First-principles data

Within hybrid DFT (HSE06), Si on Hf's site next to Si on Hf's site in monoclinic HfO2 [P21/c] (net spin 0 μB at charge 0 and 1 μB at charge -1) (remark: one charge is never the lowest (negative U); such energies were too low in their lab check) is found to have a vertical photoionization energy for electron emission from charge state -1 of 3.31 eV.